Simulation summary

| Formula | Symmetry | Theory | Result |
|---|---|---|---|
| Rh₂HfGa | Fm-3m, No. 225 | r2SCAN | Ga 4p electron count per atom (filled states) 2.3; occupied Ga 4p band center relative to the Fermi level -4.07 eV |
| CsLi₃At₄ | Pm, No. 6 | r²SCAN+rVV10 | Cs 5p electron count per atom (filled states) 6.0; Cs 5p-band center vs. VBM (occupied states) -7.77 eV; At 6p electron count per atom (filled states) 5.7; At 6p-band center vs. VBM (occupied states) -1.15 eV |
| BaCa(HPO₄)₂ | P2₁/c, No. 14 | r2SCAN | O 2p electron count per atom (filled states) 5.1; O 2p-band center vs. VBM (occupied states) -2.60 eV |
| CoRh₂Ir | Cm, No. 8 | r2SCAN | Co 3d electron count per atom (filled states) 7.6; occupied Co 3d band center relative to the Fermi level -2.74 eV; Rh 4d electron count per atom (filled states) 8.2; occupied Rh 4d band center relative to the Fermi level -3.17 eV; Ir 5d electron count per atom (filled states) 7.8; occupied Ir 5d band center relative to the Fermi level -3.71 eV |